| crystal | symmetry | method | highest phonon frequency [cm-1] | mean phonon frequency [cm-1] | Debye temperature of the mean phonon frequency [K] | widest phonon gap [cm-1] | zero point energy [meV/atom] | isochoric specific heat at 298 K [J/(g K)] |
|---|---|---|---|---|---|---|---|---|
| HfS3 | P2_1/m, no. 11 | r2SCAN+rVV10 | 540 | 231 | 442 | 171 | 42.9 | 0.322 |